Calculated properties

With DFT (r2SCAN), we obtain for ZnSc₃N (P6₃/m, #176) an E_form of -1.00 eV/atom.
With DFT (r2SCAN), we obtain for BaSi₂ (P4₃32, #212) a G_H of 38.74 GPa, a Hill Young's modulus E_H of 94.91 GPa, an elastic stiffness coefficient c11 of 95.32 GPa, an elastic stiffness coefficient c12 of 38.58 GPa and an elastic stiffness coefficient c44 of 47.74 GPa.
With PET-OMat-S (machine-learned potential), we obtain for MgHgBeSe₃ (Imm2, #44) a B_0 of 51 GPa.
With DFT-LDA, we obtain for Pb₃HgS₂Se₂ (Pmm2, #25) an E_form of -0.41 eV/atom.
With HISS, we obtain for ZnCs₂GeCl₆ (Fm3̄m, #225) (remark: doubtful: the cell's symmetry or starting geometry may have kept it from a lower structure) a calculated E_g of 3.24 eV.
With DFT (PBEsol), we obtain for Zr2Co2BiSb (P-4m2) (1 + 1 superlattice) a mean phonon thermal conductivity κ_ph at a temperature of 300 K of 15.69 W/mK, a phonon thermal conductivity κ_ph in the plane normal to c at 300 K of 15.94 W/mK, a phonon thermal conductivity along the c-axis at 300 K of 15.21 W/mK and an average κ_L at 300 K (isotopically pure) of 16.08 W/mK.
Calculations on Y₆As₂PSb₃ (C2/m, #12) with hybrid DFT (HSE06) yield an E_form of -1.59 eV/atom.
Calculations on Zn₂Hg₂MgS₅ (I4̄m2, #119) with hybrid DFT (HSE06) yield a calculated E_g of 1.69 eV.